Simulation summary

We ran PBEsol on HSE06 geometries on Al on Si's site next to interstitial H in 4H-SiC [P63mc] (4H polytype, charge -1, spin 1/2, on the quasi-cubic site of Si, about Cs symmetry, nucleus: H with 3 Si at 1.94 to 2.02 Å and 3 C at 2.06 to 2.12 Å, part of the defect and with the most spin) (remark: this charge is never the stable one) and found that its isotropic hyperfine constant a of the ¹H nucleus is 866 MHz, its ¹H anisotropic hyperfine constant b (A∥ = a + 2b) is 0.60 MHz and its ∫(ρ↑ − ρ↓) dV over the atom's Voronoi cell is 0.417 electrons.
When NH at an sulfur site in freestanding monolayer 2H-MoS₂ is calculated with rev-vdW-DF2 (remark: not checked against measurements), the formation energy when neutral (from N2 gas, H2 gas and α-S) is 0.14 eV.
We ran r2SCAN+rVV10 on an unsupported (001) nanosheet comprising 7 cationic layers of t-HfO₂ (P42/nmc) (indexed on a 3.6 × 3.6 × 5.2 Å cell, bare) (remark: not checked against measurements; the k-mesh can miss a band edge) and found that its mean IE of the two faces is 7.68 eV, its electron affinity averaged over both surfaces is 3.47 eV and its calculated E_gap (counting any surface states) is 4.21 eV.
When gaseous SiF(OEt) (name: ethoxofluorosilicon) is calculated with binary-encounter-Bethe (BEB) theory on Hartree-Fock orbitals with an ωB97M-V threshold (remark: not checked against measurements), the peak total electron-impact ionisation cross-section is 10.1 Å² and the E(σ_max) for electron-impact ionization is 84 eV.
We ran GGA-PBEsol on ZrO₂ (Pca2₁) doped with Ti at 6.25% of the cation sublattice (clamped to the polar phase's (111) plane at -1% biaxial strain, in its own lowest orientation, one quasi-random Zr30Ti2O64 cell) (remark: not checked against measurements) and found that its shortest edge length of the pseudo-cubic unit cell is 5.009 Å, its middle pseudocubic lattice parameter is 5.036 Å and its length of the longest pseudocubic cell edge is 5.225 Å.
We ran GGA-PBEsol on H transport along the Σ9 (221) symmetric [1-10]-tilt grain boundary in face-centered cubic Rh (remark: the same calculation in r2SCAN missed its lab check) and found that its activation enthalpy of diffusion in the [1-10] direction, including any defect formation enthalpy is 0.11 eV, its activation enthalpy of diffusion in the [11-4] direction, including any defect formation enthalpy is 0.68 eV, its activation energy in the easiest direction minus the bulk value is -0.38 eV and its difference between grain-boundary and bulk activation energies plus segregation energy (lowest-barrier direction) is -0.72 eV.
When the surface reaction Al(CH₃)₃(ads) + WF₆(ads) → Al(CH₃)₃F(ads) + WF₅(ads) on W(110) is calculated with harmonic transition-state theory on r2SCAN+rVV10//rev-vdW-DF2 (remark: the same calculation in rev-vdW-DF2 missed its lab check on barriers; an adsorbed state has a lower form, perhaps behind a barrier; no saddle, as the path falls straight to the products; further bonds break past the saddle), the common logarithm of the rate constant of the forward reaction in s⁻¹ per site, at 200 °C and unit coverages is 13.0, the common logarithm of the rate constant of the forward reaction in s⁻¹ per site, at 300 °C and unit coverages is 13.1 and the common logarithm of the rate constant of the forward reaction in s⁻¹ per site, at 400 °C and unit coverages is 13.1.
When interstitial F in a non-crystalline In-Ga-Zn mixed oxide (In:Ga:Zn = 3:2:1 by moles of metal) (at a site where it rests at charge -1 as a fluoride ion, with F bonded to Ga at 1.93 Å, In at 2.29 Å, In at 2.58 Å, Fermi level at the conduction band minimum, against ½F2) is calculated with HSE06 hybrid DFT (remark: a learned potential made the glass; not checked against measurements; one site in one model), the charged-state formation energy (q = -1) is -2.97 eV.
We ran HISS + transition-state theory with a kT/h prefactor on regular O atom near the a-SiO₂/a-InGaZnO₄ interface (model 2) (1.3 Å into the amorphous InGaZnO4 from interface 2, total charge +1, reaction: O-H → H on another O, sought towards the channel's middle) (remark: one path at one site in one model; not checked against measurements) and found that its lg(kf/s⁻¹), ZPE-corrected, at 125 °C is -3.8, its lg(kf/s⁻¹), ZPE-corrected, at 400 °C is 3.2, its log10(k_reverse [s⁻¹]) at 125 °C, incl. ZPE is 9.6 and its log10(k_reverse [s⁻¹]) at 400 °C, incl. ZPE is 11.2.
We ran harmonic transition-state theory on r2SCAN+rVV10//rev-vdW-DF2 on splitting of chemisorbed SiClI₂ into adsorbed SiClI and an iodine adatom on Si-terminated TaSi₂(10-12) (remark: the same calculation in rev-vdW-DF2 missed its lab check on barriers; the surface itself rearranges) and found that its log10 kb (s⁻¹ per site, unit coverages) at 300 °C is 7.5.
When the gas-phase dissociation SiCl4(PMe3) → SiCl4 + PMe3 is calculated with r2SCAN-D4//ωB97X-D3(BJ) (remark: not checked against measurements), the D_0 is 0.24 eV.
When regular Zn–O bond near the interface between amorphous In₃GaZn₂O₈ and amorphous HfO₂ on top of it (0.9 Å into the amorphous HfO2 from interface 1, total charge 0, reaction: Zn-O + H2 → Zn-H + H-O) is calculated with HISS + transition-state theory with a kT/h prefactor (remark: one path at one site in one model; the bonds that change differ from those named; not checked against measurements), the lg(kf/s⁻¹), ZPE-corrected, at 125 °C is -1.6, the lg(kf/s⁻¹), ZPE-corrected, at 400 °C is 4.6, the log10(k_reverse [s⁻¹]) at 125 °C, incl. ZPE is -0.2 and the log10(k_reverse [s⁻¹]) at 400 °C, incl. ZPE is 5.4.
We ran r2SCAN meta-GGA on an In atom (bonded to 5 O; to 6 O without the defect; 3.67 Å from the defect) at interstitial H (charge -1; as a hydroxyl; nearest metals Ga at 2.4 Å, Ga at 2.4 Å, Zn at 2.5 Å, In at 3.1 Å and In at 3.2 Å) in a-InGaZnO₄ (cooling rate 3 K/ps) (remark: such values missed their lab check, which had only other elements; a learned potential made the glass; metals trap two of the electrons, and in HSE06 such forms are almost never as stable as charge +1; includes a lasting rearrangement of the glass) and found that its ¹¹⁵In quadrupolar coupling constant C_Q is -99 MHz and its quadrupolar asymmetry is 0.85.
When the etch step (*Si)(*SiF)2SiF + HF(g) → (*Si)(*SiF)SiF2 + *SiHF (HF breaking the Si-Si chain bond) on F-terminated Si(110) (one F per surface Si atom) (1.25 nm² cell) is calculated with transition-state theory on HSE06-D3(BJ)//r2SCAN+rVV10 with a ωB97M-V cluster correction (remark: r2SCAN+rVV10 missed its lab check on barriers), the log10 of the rate of passage through the TS in s⁻¹ per free site from the gas-phase reactant at 1 Torr and 25 °C is -28.8, the log10 of the rate of passage through the TS in s⁻¹ per free site from the gas-phase reactant at 1 Torr and 250 °C is -15.2, the log10 of the rate of passage through the TS in s⁻¹ per free site from the gas-phase reactant at 1 Torr and 600 °C is -7.8, the log10 of the rate constant in s⁻¹ for passage from the adsorbed state through the TS at 25 °C is -23.1 and the log10 of the rate constant in s⁻¹ for passage from the adsorbed state through the TS at 250 °C is -8.3.
We ran HSE06-D3//r2SCAN+rVV10 on PhSH adsorbed on amorphous SiO2 with 4.1 Si-CH3 per nm² (coverage 0.69 per nm², intact) (remark: not checked against measurements; one small patch, and a learned potential made the glass) and found that its adsorbate binding energy Eb (more negative = stronger binding) is -0.92 eV.
We ran binary-encounter-Bethe (BEB) theory on Hartree-Fock orbitals with an ωB97M-V threshold on gaseous HfCl3(NEtMe) (name: trichloro(ethylmethylamido)hafnium) (remark: not checked against measurements; Hartree-Fock's electronic state may differ from DFT's) and found that its rate coefficient for ionization by electron impact (Maxwell–Boltzmann distribution, k_BT_e = 2 eV) is 3.8e-16 m³/s, its rate coefficient for ionization by electron impact (Maxwell–Boltzmann distribution, k_BT_e = 3 eV) is 3.5e-15 m³/s, its rate coefficient for ionization by electron impact (Maxwell–Boltzmann distribution, k_BT_e = 5 eV) is 2.6e-14 m³/s and its rate coefficient for ionization by electron impact (Maxwell–Boltzmann distribution, k_BT_e = 10 eV) is 1.4e-13 m³/s.
When CCC(ads) on Mo(111) is calculated with r2SCAN+rVV10//rev-vdW-DF2 (remark: the same calculation in rev-vdW-DF2 missed its lab check; some starts fell apart, so it may be short-lived), the energy of formation from CH₄(g) and H₂(g) is 4.14 eV.
When an O vacancy adjacent to the Si(001)/SiO₂ interface in model 2 (1.4 Å into the Si from interface 1, total charge 0, reaction: Si-Si + HF → Si-F + H-Si) is calculated with r2SCAN meta-GGA (remark: one path at one site in one model; may include a change elsewhere in the stack; not checked against measurements), the activation barrier in the forward direction is 1.49 eV, the reverse barrier is 1.92 eV and the reaction energy, ΔE is -0.43 eV.
When wurtzite Al0.75Sc0.25N with Ge on 6.25% of the cation sites and compensating vacancies on 2.08% of the cation sites (stress-free, one quasi-random Al32Sc12Ge3N48 cell) is calculated with GGA-PBEsol, the stiffened longitudinal acoustic velocity along c is 8.65 km s⁻¹.
We ran GGA-PBEsol on the band of the Si-C stretch of CH3 bonded to Si (mixed with the wag of SiH2 bonded to C and Ge; one mode per cell) at the reacting site after the step SiH3CH3(g) → SiH2CH3* + H* (at two bonded surface atoms (bare Ge and bare Ge)) on Ge(110) with adsorbed H covering the rest of the surface (1.4 nm² cell) (remark: the product may have lower forms) and found that its average length of the stretching bonds is 1.877 Å.
When the gas-phase reaction Cu(hfac)(vtms) → Cu(vtms) + hfac (hfac: hexafluoroacetylacetonate, vtms: vinyltrimethylsilane, SiC5H12) is calculated with RPBE//PBE0-D3(BJ) (remark: not checked against measurements), the reaction enthalpy ΔrH at T = 298 K is 428.2 kJ mol⁻¹.
We ran HSE06 on r2SCAN geometries on an O atom (neighbours Ga at 1.84 Å (which has 5 O), Ga at 1.86 Å (4 O), Ga at 2.06 Å (5 O); 2.51 Å from the defect) at interstitial H (charge -1; as H on metal; nearest metals Ga at 1.6 Å, Ga at 2.6 Å, Ga at 3.1 Å, Ga at 3.2 Å and Ga at 3.3 Å) in amorphous indium gallium oxide with an atomic In:Ga ratio of 1:5 (remark: such values missed their lab check; a learned potential made the glass; usually not the lowest form at this charge) and found that its NQCC C_Q for ¹⁷O is 6.76 MHz and its quadrupolar asymmetry is 0.60.
When interstitial Na in HfZrO4 [P-1] (an ordered alloy, with the pure elements as reservoirs) is calculated with HSE06 hybrid DFT (remark: a lower state may be missing; not checked against measurements), the E_form (EF at midgap) is 1.06 eV, the favoured charge state with the Fermi energy at the middle of the band gap is 1 e, the ΔEf(q = +1) with the Fermi energy at the VBM is -1.66 eV and the ΔEf(q = 0) with the Fermi energy at the VBM is 3.41 eV.
When the elementary step CH₃CH(CH₃)NH₂* + * → CH₃CH(CH₃)NH* + H* on θ-CuAl₂(001) with Al termination is calculated with rev-vdW-DF2, the dTS(N-H), breaking bond is 1.58 Å, the magnitude of the imaginary vibrational wavenumber at the saddle point, slab kept rigid is 1141 cm⁻¹, the net atomic Bader charges summed over the adsorbate in the transition state is -1.19 e and the ΔZPE‡ (forward) is -0.23 eV.